When an In atom (bonded to 4 O at 2.05 to 2.07 Å) in low-density amorphous InGaZnO4 (4.75 g/cm³) (pristine, quenched model 2) is calculated with LAK on r2SCAN geometries (remark: such values missed their lab check, which had only other elements; a learned potential made the glass), the indium-115 quadrupolar coupling C_Q is 122 MHz.